Ba₂TiMoO₆ [I4/mmm, tetragonal] was studied in r²SCAN+U, where its bulk modulus B equals 176 GPa.

Within DFT-r2SCAN, La₂Rh₄SnGe₃ [P4̄m2, tetragonal] is found to have a bulk modulus B of 136 GPa.